DFT results

beta-silicon nitride, nitrogen antisite on the silicon site (NSi), charge +2, spin 1/2, about Cs symmetry, nucleus: N with 2 Si at 1.72 Å, with the most spin by r²SCAN on HSE06 geometries => ¹⁴N quadrupole coupling constant e²qQ/h 5.01 MHz, net spin within the atom's Voronoi cell 0.762 electrons
gallium nitride, copper-on-gallium substitution (CuGa), charge -1, spin 1/2, about Cs symmetry, nucleus: N with 3 Ga at 1.92 Å and 1 Cu at 1.96 Å, 1.96 Å from the atom with the most spin by r²SCAN on HSE06 geometries => ¹⁴N quadrupole coupling constant e²qQ/h 0.50 MHz, net spin within the atom's Voronoi cell 0.187 electrons
alpha-quartz silica (P3₂21), fluorine–nitrogen defect pair (Fᵢ–N_O), charge +1, spin 1/2, about C1 symmetry, nucleus: N with 1 F at 1.33 Å and 2 Si at 1.84 to 1.85 Å, part of the defect and with the most spin by DD-PBE0 on HSE06 geometries (remark: the sign means little, as η is near 1) => ¹⁴N quadrupole coupling constant e²qQ/h 6.02 MHz
baddeleyite-type hafnium oxide, vacancy–nitrogen defect pair (VO–NO), charge 0, spin 1/2, on the O site with 4 Hf at a mean 2.20 Å and the O site with 3 Hf at a mean 2.08 Å, about C1 symmetry, nucleus: N with 4 Hf at 2.08 to 2.20 Å, part of the defect, 4.38 Å from the atom with the most spin by HSE06 (remark: the sign means little, as η is near 1) => ¹⁴N quadrupole coupling constant e²qQ/h 0.70 MHz, EFG asymmetry parameter η 0.99
aluminum nitride, chlorine-on-nitrogen substitution (ClN), charge +1, spin 1/2, about Cs symmetry, nucleus: N with 4 Al at 1.85 to 1.90 Å, 3.21 Å from the atom with the most spin by r²SCAN on HSE06 geometries => ¹⁴N quadrupole coupling constant e²qQ/h -0.23 MHz, net spin within the atom's Voronoi cell 0.063 electrons
sinoite (disilicon dinitride oxide), vacancy–nitrogen defect pair (VO–NO), charge 0, spin 1/2, about Cs symmetry, nucleus: N with 3 Si at 1.72 to 1.75 Å, 2.62 Å from the atom with the most spin, mean of 2 alike by r²SCAN on HSE06 geometries => ¹⁴N quadrupole coupling constant e²qQ/h -1.77 MHz, net spin within the atom's Voronoi cell 0.065 electrons
4H-SiC (P63mc), P on Si's site next to interstitial N, 4H polytype, charge +1, spin 1/2, on the quasi-cubic site of Si, about C1 symmetry, nucleus: N with 1 C at 1.36 Å and 2 Si at 1.70 to 1.72 Å, part of the defect, 1.36 Å from the atom with the most spin by r²SCAN on HSE06 geometries => ¹⁴N quadrupole coupling constant e²qQ/h -3.51 MHz, net spin within the atom's Voronoi cell 0.074 electrons
c-boron nitride, nitrogen monovacancy (VN), charge +2, spin 1/2, about Td symmetry, nucleus: N with 4 B at 1.49 to 1.61 Å, 1.49 Å from the atom with the most spin, mean of 12 alike by r²SCAN on HSE06 geometries => ¹⁴N quadrupole coupling constant e²qQ/h -0.55 MHz, net spin within the atom's Voronoi cell 0.013 electrons
silicon, nitrogen–boron defect pair (NSi–BSi), charge -1, spin 1/2, about C3v symmetry, nucleus: N with 3 Si at 1.83 to 1.84 Å, part of the defect, 3.48 Å from the atom with the most spin by r²SCAN on HSE06 geometries (remark: sensitive to the k-mesh) => ¹⁴N quadrupole coupling constant e²qQ/h -3.22 MHz, net spin within the atom's Voronoi cell 0.029 electrons
zircon-type hafnium silicate, nitrogen-on-oxygen substitution (NO), charge 0, spin 1/2, about Cs symmetry, nucleus: N with 1 Si at 1.71 Å and 2 Hf at 2.16 to 2.27 Å, part of the defect and with the most spin by r²SCAN on HSE06 geometries => ¹⁴N quadrupole coupling constant e²qQ/h 5.96 MHz, net spin within the atom's Voronoi cell 0.847 electrons
β-Ga2O3 (C2/m), interstitial N, charge 0, spin 1/2, about C1 symmetry, nucleus: N with 1 O at 1.32 Å and 2 Ga at 1.89 to 1.94 Å, part of the defect and with the most spin by r²SCAN on HSE06 geometries => ¹⁴N quadrupole coupling constant e²qQ/h -4.21 MHz, net spin within the atom's Voronoi cell 0.664 electrons